First-principles data

formula	system	method	remark	result
hydroxylated m-HfO2(-111) slab with 2.3 singly coordinated and 2.3 bridge-bonded OH groups per nm² of surface	surface Hf atom (bonded to 6 O, and to O of the adsorbate; 1.8 Å below the adsorbate-free surface's top heavy atom) beside intact adsorbed CF3COOH, coverage 0.76 per nm²	HSE06 ΔSCF on r2SCAN+rVV10 geometries	its lab check passed, but had no case like this; at best metastable, as a reacted form is lower; a bond of the surface opens; less sure for a transition metal in a compound	core-level Hf 4f7/2 binding-energy shift (relative to the substrate's own line) 0.23 eV
(101)-oriented α-cristobalite SiO2 with a single-silanol surface concentration of 4.9 × 10¹⁴ cm⁻²	Hf atom (in C8H12HfNO2; bonded to N, 2 O and 5 C, and to O of the surface) of the adsorbed product of the step O-Hf(C5H5)(NMe2)2* + HCOOH → O-Hf(C5H5)(NMe2)(O2CH)* + HNMe2 (earlier: HfCp(NMe2)3 binds at O-H and loses NMe2 as HNMe2), coverage 0.61 per nm²	HSE06 ΔSCF on r2SCAN+rVV10 geometries	not checked against measurements; the product may have lower forms; less sure for a transition metal in a compound	core-level Hf 4f7/2 binding-energy shift (relative to Hf bonded to 3 N and 5 C in gaseous HfCp(NMe2)3) 1.23 eV